At the PBEsol on r²SCAN geometries level, substitutional Be on the Ta site in amorphous Ru37Ta37N26 (mean over sites) (remark: not checked against measurements; a learned potential made the glass; only 1 site gave a value; sites were chosen for an easy hop of the host's atom) shows a vacancy-mediated migration barrier into an adjacent Ta vacancy of 0.00 eV.

At the PBEsol on r²SCAN geometries level, substitutional K on the Ta site in amorphous Ta39Al14N47 (mean over sites) (remark: not checked against measurements; a learned potential made the glass; other atoms move most in some hops; some hops don't start from their lowest state; sites were chosen for an easy hop of the host's atom) shows a vacancy-mediated migration barrier into an adjacent Ta vacancy of 0.49 eV.

According to r²SCAN, substitutional B on the Ta site in amorphous Ta50Si20N30 (mean over sites) (remark: not checked against measurements; a learned potential made the glass; sites were chosen for an easy hop of the host's atom) has a vacancy-mediated migration barrier into an adjacent Ta vacancy of 1.46 eV.

At the RPBE on r²SCAN geometries level, Si on Ta's site in amorphous Ta50Si20N30 (mean over sites) (remark: not checked against measurements; a learned potential made the glass; some hops end in hardly any well; sites were chosen for an easy hop of the host's atom) shows a vacancy-mediated migration barrier into an adjacent Ta vacancy of 0.80 eV.

At the PBEsol on r²SCAN geometries level, substitutional Mg on the Ta site in amorphous Ta39Al14N47 (mean over sites) (remark: not checked against measurements; a learned potential made the glass; other atoms move most in some hops; sites were chosen for an easy hop of the host's atom) shows a vacancy-mediated migration barrier into an adjacent Ta vacancy of 0.44 eV and a relative activation energy for vacancy hopping vs Ta (barrier difference less binding) of -1.15 eV.